Q: What does MEAM (force field) give for monoclinic Fe₅MnNi₆ [Cm]?
A: The shear modulus (Hill average) is 63.64 GPa, the Young's modulus (Hill average) is 170.2 GPa, the highest zone-centre vibration of the computed cell is 280.3 cm⁻¹, the energy of mixing from NiFe and NiMn in the P2/m structure is 0.835 meV/atom, the Poisson's ratio (Hill average) is 0.337 and the longitudinal speed of sound in a polycrystal is 5.610 km/s.

Task: estimate the HSE06 result for a substitutional gallium impurity at the silicon site in hexagonal ZnSrSi [P6₃/mmc] (1 of 8 replaced).
Answer: density of states within about 0.4 eV of the Fermi level 0.190 states/eV per atom

Q: What does evGW@r²SCAN give for a substitutional sulfur impurity at the oxygen site (site 3 of 3) in orthorhombic Ti₂LaKO₆ [Amm2] (1 of 24 replaced)?
A: The calculated widest gap near the Fermi level is 4.218 eV and the calculated gap between filled and empty levels is 4.218 eV.

Task: estimate the r²SCAN+rVV10 result for a substitutional hafnium impurity at the tantalum site in cubic Al₂Ta₃C [P4₁32] (1 of 12 replaced) (remark: doubtful: it includes the strain energy of another functional's geometry).
Answer: substitution energy -0.23 eV

Task: estimate the PBEsol result for a substitutional indium impurity at the ruthenium site in tetragonal Sn₂Ru [I4/mcm] (1 of 8 replaced).
Answer: substitution energy 0.56 eV

Q: What does PBEsol+SOC give for a tetragonal Ga₃Co₄Ta(100) slab [I4/mmm] (4.1 Å thick layer)?
A: The work function is 4.78 eV.

Q: What does r²SCAN give for Zr2TaAu2 [I4/mmm]?
A: The density is 12.93 g/cm³, the mean distance to the nearest neighbour is 2.907 Å and the mean distance from Zr to its 14 nearest neighbours is 3.141 Å.

Task: estimate the BLYP result for the (110) surface of RhNiZn2 [Fm-3m] (8.2 Å film).
Answer: calculated band gap 0.00 eV